Simulation summary

We ran GGA-PBE on L21 Co₂GaMn and found that its lattice constant a is 5.710 Å, its density is 8.654 g/cm³, its mean distance to the nearest neighbour is 2.472 Å and its shortest distance between two atoms is 2.472 Å. In experiments on it, a = 5.77 Å (L21, 298 K).